DFT results

With HSE06 hybrid DFT, we obtain for the complex formed by substitutional barium on the hafnium site and substitutional niobium on the hafnium site in monoclinic hafnium oxide (charge -2, spin 1/2, about C1 symmetry, nucleus: Hf with 7 O at 2.05 to 2.23 Å, 3.37 Å from the atom with the most spin) (remark: hardly checked against measurements for such a metal; the isotropic part lacks core polarization) an A_iso(¹⁷⁷Hf) of 15.8 MHz and a ¹⁷⁷Hf dipolar HFC A_dip (A∥ = A_iso + 2A_dip) of 0.35 MHz.
With r2SCAN on HSE06 geometries, we obtain for the complex formed by substitutional lanthanum on the zirconium site and substitutional tantalum on the hafnium site in HZO [#7] (polar orthorhombic phase, Hf and Zr in alternate (001) planes, charge -1, spin 1/2, about C1 symmetry, nucleus: Hf with 7 O at 2.05 to 2.26 Å, 3.83 Å from the atom with the most spin) (remark: hardly checked against measurements for such a metal; the isotropic part lacks core polarization) an A_iso(¹⁷⁷Hf) of 3.48 MHz and a ¹⁷⁷Hf dipolar HFC A_dip (A∥ = A_iso + 2A_dip) of 0.42 MHz.